| Formula | Space group | Case | Functional | Remark | Result |
|---|---|---|---|---|---|
| reaction Hf(N(CH3)2)3(Cp)* → Hf(CH3NCH2)(N(CH3)2)2(Cp)* + H* on Hf/N-terminated HfN(100) | - | - | harmonic transition-state theory on r2SCAN+rVV10//rev-vdW-DF2 | the same calculation in rev-vdW-DF2 missed its lab check on barriers | log₁₀ of the forward rate constant kf (s⁻¹) at 200 °C 2.5; log₁₀ of the forward rate constant kf (s⁻¹) at 300 °C 4.3; log₁₀ of the forward rate constant kf (s⁻¹) at 400 °C 5.6; log10 of the reverse rate coefficient in s⁻¹ per surface site at 300 °C, for unit coverages of the reacting species -8.1; log10 of the reactive sticking probability at 300 °C 0.0 |
| α-cristobalite SiO2(101) with 2.4 OSiMe3 and 2.4 OH per nm² | - | C atom (in a molecule with no bond to the surface; bonded to 2 O and C) of intact adsorbed EtCOOH, coverage 0.61 per nm² | r2SCAN ΔSCF on r2SCAN+rVV10 geometries | its lab check passed, but had no case like this; one of several forms of this termination; at best metastable, as a reacted form is lower; less sure, as electrons probably drifted into a level that the hole pulls down | binding energy Eb of the carbon 1s level with respect to the vacuum level of the surface without adsorbates (calibrated to one measured line) 293.96 eV |
| titanium | P6_3/mmc, #194 | K dissolved | optB86b-vdW on r2SCAN geometries | the same calculation in r2SCAN missed its lab check on differences between solutes; this route is in doubt | equilibrium activation enthalpy of vacancy-assisted diffusion, with its most stable site as the zero of energy 2.33 eV |
| In_4 on hydroxylated monoclinic HfO2(-111) (2.3 terminal, 2.3 bridging OH per nm²) | - | adsorption only, no surface reaction | PBEsol | the same calculation in r2SCAN+rVV10 missed its lab check | heaped or upright minus flat-lying energy difference -0.02 eV |
| reaction Ru(CH2CHCH2)2(cod)* → Ru(CH2CHCH2)(CH2CCH2)(cod)* + H* on Ru(0001) precovered with 7.5 CO per nm² | - | 1.59 nm² cell, cod: 1,5-cyclooctadiene | r2SCAN+rVV10//rev-vdW-DF2 | the same calculation in rev-vdW-DF2 missed its lab check on clean surfaces' barriers; any barrier to entering the layer is left out | saddle-point energy with respect to the gaseous reactant -1.51 eV |
| amorphous oxide of In and Zn in the atomic ratio 2:1 | - | In atom (bonded to 6 O; to 5 O without the defect; 2.83 Å from the defect) at an O vacancy holding one H (charge +1; as H on metal; the missing O was bonded to 4 In; nearest metals In at 1.9 Å, In at 2.4 Å, In at 2.4 Å, In at 2.8 Å and Zn at 3.5 Å) | r2SCAN | such values missed their lab check, which had only other elements; a learned potential made the glass | quadrupole coupling constant C_Q of ¹¹⁵In 377 MHz; EFG tensor asymmetry 0.42 |
| zinc-blende GaAs | F-43m | As on Ga's site next to Be on Ga's site, charge 0, spin 1/2, about Cs symmetry, nucleus: Ga with 4 As at 2.45 to 2.46 Å, 6.13 Å from the atom with the most spin | DD-PBE0 on HSE06 geometries | the isotropic part lacks core polarization | isotropic hf interaction constant a of ⁶⁹Ga 46.8 MHz; axial hyperfine coupling constant b of ⁶⁹Ga (with A∥ = a + 2b) 1.46 MHz |
| Al(111) (clean) | - | band of the C-C stretch of CH bonded to two C and Ru (the lower in wavenumber of 2 such; one mode per cell) at the reacting site after the step RuCp2 → Ru(C5H5)* + C5H5*, 1.1 nm² surface cell | rev-vdW-DF2 | such values missed their lab check in r2SCAN+rVV10; the product may have lower forms | harmonic frequency 1096 cm^-1 |